Task: estimate the PBE result for hexagonal diamond elemental silicon (space group P63/mmc).
Answer: single-crystal elastic constant C33 205.6 GPa, single-crystal elastic constant C44 48.70 GPa, ν_VRH 0.217, Vickers hardness (empirical model) 9.311 GPa, longitudinal sound speed in the polycrystalline material 8.646 km s⁻¹ and isotropic aggregate VS 5.197 km s⁻¹
Experiment gives Si (Fd-3m) a Poisson's ratio of 0.22 (298 K), a longitudinal speed of sound of 8.4 km/s (298 K) and a transverse speed of sound of 5.34 km/s. Experiment gives Si (cubic, Fd-3m) a Knoop hardness of 1150 kgf/mm² (298 K).

Q: What does PBE give for Ge2TaTi (space group Pmm2)?
A: The V/N is 16.6 Å3/atom.

Task: estimate the PBEsol+D3(BJ) result for CGe7 (space group Amm2).
Answer: DOS near EF (about ±0.2 eV) 0.115 states/eV per atom

Q: What does LDA give for CaSrTi2O6 (space group P4/mmm)?
A: The ΔEf is -3.68 eV atom⁻¹.

Task: estimate the PBEsol result for Nb2O10TaV (space group Cm).
Answer: V/N 13.2 Å3/atom

Q: What does PBE give for Co4Fe2MnNi5 (space group Pmmm) (remark: doubtful: it includes the strain energy of another functional's geometry)?
A: The ΔEf is -0.02 eV atom⁻¹.

Task: estimate the MACE-MPA-0 (machine-learned potential) result for PdPt3Si4 (space group Pm).
Answer: incompressibility 179 GPa

Q: What does r²SCAN give for NbS4W (space group P-3m1) (remark: doubtful: it includes the strain energy of another functional's geometry)?
A: The ΔEf is -0.99 eV atom⁻¹.

Q: What does PBE give for NbO10TaV2 (space group Pm) (+2% uniaxial strain along [010])?
A: The unit-cell edge length a is 4.014 Å, the cell length b is 3.808 Å, the lattice parameter c is 12.33 Å, the density is 4.720 g/cm3, the ⟨dNN⟩ is 1.796 Å and the min. Ta–1NN distance is 1.837 Å.

Task: estimate the HSE06@PBE result for ordered W0.25Mo0.75Te2 (space group Pmm2) (-0.8% biaxial strain in the (010) plane).
Answer: calculated bandgap 1.10 eV

Task: estimate the r2SCAN+D3(BJ) result for In4SeS3 (space group P1) (+1.5% biaxial strain in the (001) plane).
Answer: unit-cell edge length a 6.137 Å, cell length b 6.146 Å, lattice parameter c 6.094 Å, density 5.226 g/cm3, ⟨dNN⟩ 2.568 Å and min. Se–1NN distance 2.658 Å

Task: estimate the PBEsol result for Fe9Pd2Pt (space group P4/mmm) (-0.5% biaxial strain in the (001) plane).
Answer: DOS near EF (about ±0.4 eV) 1.151 states/eV per atom, spin polarisation of the electronic states near the Fermi level -44.84 %, largest local spin magnetic moment μ_spin 2.676 μ_B, strain energy 0.183 meV atom⁻¹ and average in-plane stress (tensile positive) -0.387 GPa